{"compound": "UCoP2", "space_group": "I4/mmm", "method": "PBEsol+SOC", "density of states within about 0.2 eV of the Fermi level [states/eV per atom]": 1.406, "largest spin moment on one atom [μB]": 0.611, "largest orbital moment on one atom, in size [μB]": 0.688}
{"compound": "NiGe", "space_group": "F-43m", "method": "DFT-r2SCAN", "density of states within about 0.2 eV of the Fermi level [states/eV per atom]": 0.511, "mean Fermi velocity [10⁵ m/s]": 8.126, "energy relative to the P213 structure [meV/atom]": 437.2}